First-principles data

Q: What does PBE give for ZrVW in No. 74?
A: The V/N is 17.6 Å³/atom.